Within HSE06+rVV10 on r²SCAN+rVV10 geometries, an Ta adatom on monolayer 1H-MoS2 (free-standing, one S vacancy in the upper face) under 2% biaxial tension (adatom arriving from the upper side, at its relaxed position, 80-atom periodic layer) is found to have a HOMO energy referenced to vacuum at the atom-bearing face of -5.08 eV and a lowest unoccupied level relative to vacuum on the atom side of -4.44 eV.